1. beta-CsBiS₂: r²SCAN+rVV10 principal component of the electric field gradient at the cesium site 6.65 ×10²¹ V/m², electric field gradient asymmetry η at the cesium nucleus 0.90, size of the Cs NMR quadrupolar coupling CQ 0.552 MHz, frequency of the uppermost Cs NQR line 0.108 MHz, principal component of the electric field gradient at the bismuth site 33.6 ×10²¹ V/m², electric field gradient asymmetry η at the bismuth nucleus 0.84
2. Y₄MgAg₂Au in R3̄m, #166: DFT-r2SCAN calculated Eg^SOC 0.00 eV
3. Mg4RhAu in C2/m: DFT-r2SCAN compression modulus 68 GPa
4. C₄H₁₁N₉O₈ in P1̄, #2: DFT-HSE06 calculated smallest direct band-gap energy Eg,dir 3.24 eV, calculated Eg^SOC 3.19 eV
5. Ti₄C₃ in C2/m, #12: DFT-r2SCAN Im ε_inter at ħω = 3 eV 13, Im ε_inter at ħω = 5 eV 12
6. NiAl₅ in P4/mmm, #123: DFT-r2SCAN principal component of the electric field gradient at the nickel site 0.48 ×10²¹ V/m², electric field gradient asymmetry η at the nickel nucleus 0.00, size of the Ni NMR quadrupolar coupling CQ 1.88 MHz, frequency of the uppermost Ni NQR line 0.942 MHz
7. FrK₅Cl₆ in C2/m, #12: r²SCAN+rVV10 atomic volume 33 Å³/atom
8. CaNiF4 in I4/mcm: r²SCAN+U magnetic moment at the Ni site 1.73 μB, magnetic moment at the F site 0.04 μB